r2SCAN gives SrMg2TeO6 [R-3] a theoretical smallest direct gap of 4.261 eV.
PBEsol predicts that Al2Se2Te [I41md] (at 2 GPa) has a lowest optical phonon at the zone centre (negative if imaginary) of 49.85 cm⁻¹, a mean lattice thermal conductivity at 300 K of 2.322 W/(m K), a lattice thermal conductivity across the c axis at 300 K of 2.316 W/(m K), a lattice thermal conductivity along the c axis at 300 K of 2.334 W/(m K) and a mean lattice thermal conductivity at 300 K with a single isotope of each element of 2.363 W/(m K).
AK13 gives Lu2SiO5 [C2/c] a theoretical smallest direct gap of 6.186 eV. In the lab, Lu2SiO5 (monoclinic C2/c) shows an optical gap of 6.26 eV (single crystal, 298 K, Ce-doped, unoriented plate, linear extrapolation of absorption edge, optical transmission).
HSE06 gives Zr₂ZnAgIn₂ [P6̄m2, hexagonal] a theoretical band gap of 0.00 eV.
PET-OMAD-S (machine-learned potential) predicts that Ga2PN [Cm] has a shear modulus (Hill average) of 60.09 GPa, a Young's modulus (Hill average) of 152.8 GPa, a highest zone-centre vibration of the computed cell of 558.0 cm⁻¹, an energy of mixing from GaN and GaP in the P63mc structure of 220.5 meV/atom, a Poisson's ratio (Hill average) of 0.271 and a Vickers hardness (empirical estimate) of 9.073 GPa.
MS1 gives HfTiZnGa [I4̄m2, tetragonal] a volume of 16.5 Å³ per atom.
PET-OMat-S (machine-learned potential) gives CuIr₃ [Cmmm, orthorhombic] (uniaxial [100] strain of +2.4%, laterally clamped) an energy relative to the unstrained cell of 9.899 meV/atom and a uniaxial stress, positive in tension of 8.969 GPa.
PET-MAD-S 1.6 (machine-learned potential) gives In₃Au₄Zn [P4/mmm, tetragonal] (remark: without LO-TO splitting) a highest zone-center phonon of 136 cm⁻¹.
HSE06 predicts that NiCu₂Sn₂ [P6̄m2, hexagonal] (constrained to the PdCu₂Sn₂ lattice) has a lowest optical phonon at the zone centre (negative if imaginary) of 66.76 cm⁻¹.
r2SCAN predicts that TaAu₅ [C2/m, monoclinic] (12 GPa) (remark: without LO-TO splitting) has a highest zone-center phonon of 179 cm⁻¹.
r2SCAN gives CdZn₄STe₄ [I4̄, tetragonal] (remark: without LO-TO splitting) a highest zone-center phonon of 277 cm⁻¹.
PBEsol predicts that Hf₂PbSiO₈ [Cmm2, orthorhombic] has a formation energy of -2.56 eV per atom.